Simulation summary

PbSrBiSbO6 (space group F-43m); r²SCAN50; V/N: 14.7 Å³ per atom
intermetallic LaAu4Al3 (space group P4/mmm); PET-OMat-S (machine-learned potential); V/N: 20.4 Å³ per atom
intermetallic Ba3La6Fe2Co (space group P-31m); MACE-MPA-0 (machine-learned potential); V/N: 36.7 Å³ per atom
Pt4S (platinum sulfide) (space group P-421c), under 5 GPa; PBEsol; V/N: 14.6 Å³ per atom